Al₇As₅Sb₂ in I4̄m2, #119, neutral interstitial O atom (Oᵢ), 28-site supercell, all Δμ = 0 relative to the elemental phases / DFT-r2SCAN / formation energy E_f: -2.13 eV
Hf2SeTe3 in P-3m1, neutral Li interstitial, 36-atom cell, from the pure elements / HSE06+D3(BJ) (remark: doubtful: it includes the strain energy of another functional's geometry) / formation energy E_f: -1.69 eV
SiSn in P3m1, neutral Sn vacancy (site 4 of 4), 32-atom cell, Sn-rich / DFT-r2SCAN (remark: doubtful) / formation energy E_f: 3.26 eV
Ca2Zn4Ga3Si in P-4m2, neutral Ca vacancy, 30-atom cell, from the pure elements / PET-OMat-S (machine-learned potential) / formation energy E_f: 2.69 eV